First-principles data

When an O vacancy decorated with 2 H atoms in the interfacial region of orthorhombic Hf0.5Zr0.5O2(100) on amorphous SiO2 (5.9 Å deep in the o-phase Hf0.5Zr0.5O2, relative to interface 1) is calculated with HSE06 (remark: one site in one model; shallow levels aren't counted; the passivant doesn't stay bonded at the defect; a broken-symmetry spin state), the stable charge with the Fermi level at the VBM of orthorhombic Hf0.5Zr0.5O2 is 4 e and the stable charge with the Fermi level at the CBM of orthorhombic Hf0.5Zr0.5O2 is -4 e.
We ran HSE06 on near-interface H interstitial in the o-Hf0.5Zr0.5O2(100)/a-Al2O3 stack (d = 2.1 Å from interface 2 into a-Al2O3, bonding: 1 O (q = +1), 1 Al (q = -1)) (remark: one site in one model; shallow levels aren't counted) and found that its stable charge with the Fermi level at the VBM of orthorhombic Hf0.5Zr0.5O2 is 1 e and its stable charge with the Fermi level at the CBM of orthorhombic Hf0.5Zr0.5O2 is -1 e.